Calculated properties

At the HSE level, Zn on W's site in 2H-WSe2 (P63/mmc) shows a highest stable defect charge state of 0.00 e and a minimum stable charge q_min of -2 e.